First-principles data

rhodium orthophosphate in No. 63 | TASK | excess of the minimum direct energy gap over E$_g$ (DFT, TASK functional) 0.18 eV
GaMgBaLiSiN$_4$ in No. 88 | TASK | excess of the minimum direct energy gap over E$_g$ (DFT, TASK functional) 0.09 eV
HoNdB$_2$N$_4$ in No. 155 | TASK (remark: 4f levels left out) | excess of the minimum direct energy gap over E$_g$ (DFT, TASK functional) 0.13 eV
YNdB$_2$N$_4$ in No. 155 | TASK (remark: 4f levels left out) | excess of the minimum direct energy gap over E$_g$ (DFT, TASK functional) 0.13 eV
RhAlO$_3$ in No. 161 | TASK | excess of the minimum direct energy gap over E$_g$ (DFT, TASK functional) 0.10 eV
orthorhombic lanthanum indium oxide | TASK | excess of the minimum direct energy gap over E$_g$ (DFT, TASK functional) 0.00 eV
Y$_7$LaO$_{12}$ in No. 15 | TASK | excess of the minimum direct energy gap over E$_g$ (DFT, TASK functional) 0.03 eV
Ta$_2$Hf$_2$Y$_3$LaN$_{10}$ in No. 6 | TASK | excess of the minimum direct energy gap over E$_g$ (DFT, TASK functional) 0.23 eV
TaAlN$_2$ in No. 194 | TASK | excess of the minimum direct energy gap over E$_g$ (DFT, TASK functional) 0.39 eV
LiB$_2$PN$_4$ in No. 121 | TASK | excess of the minimum direct energy gap over E$_g$ (DFT, TASK functional) 0.21 eV
CrVO4-type aluminium orthophosphate | TASK | excess of the minimum direct energy gap over E$_g$ (DFT, TASK functional) 0.12 eV